First-principles data

Mn$_{2}$FeS$_{4}$ (manganese iron sulfide) in Imma, orthorhombic; DFT-r2SCAN; net magnetic moment μ 0.57 Bohr magnetons per atom
Rb$_{2}$CuCdF$_{6}$ (rubidium copper cadmium fluoride) in Cmmm, orthorhombic; r²SCAN+U; net magnetic moment μ 0.00 Bohr magnetons per atom
Fe$_{10}$OF$_{19}$ in P1, triclinic; r²SCAN+U; net magnetic moment μ 0.03 Bohr magnetons per atom
Mn3Al10 in P63/mmc; DFT-r2SCAN; net magnetic moment μ 0.00 Bohr magnetons per atom